Simulation summary

hexagonal C₂SiTi (space group P6₃mc), [1-100], [0001] shear strain component = +2.25%; PBEsol; average electron effective mass 0.36 m_0
CaMnF4 (space group I4/mcm), +1.2% biaxial strain in the (001) plane; r2SCAN; maximum local spin moment 4.212 μ_B
trigonal aluminum yttrium oxide (AlYO₃) (space group P3m1), (0001)-plane biaxial strain: +1%; PBE; strain energy 2.150 meV/atom; mean biaxial stress (tension positive) 2.735 GPa
C15 Zn₂Zr (space group Fd-3m), -2% strain applied along the [001] axis; PET-OMat-S (machine-learned potential); strain energy 3.105 meV/atom; longitudinal stress in uniaxial tension (+) or compression (−) -2.951 GPa
monoclinic vanadium platinum sulfide (VPtS₄) (space group P2/m), external pressure of 6 GPa; SCAN; calculated bandgap 0.0 eV
orthorhombic LiO₈S₂Y (space group Amm2), external pressure of 15 GPa; LDA; a-axis lattice constant 6.296 Å; unit-cell edge length b 6.414 Å; unit cell dimension c 5.837 Å; density 4.057 g/cm³; average nearest-neighbor distance 1.562 Å; distance from oxygen to the closest atom in its first coordination shell 1.445 Å
orthorhombic Co-Ni-Cu compound Co₃Ni₃Cu₂ (space group Pmm2); PBEsol; formation enthalpy 0.1 eV per atom
rhombohedral indium bismuth nickel oxide (InBiNi₂O₆) (space group R3); PBE (remark: doubtful: a missing or small moment may come from starting with too little spin, or none); calculated bandgap 0.0 eV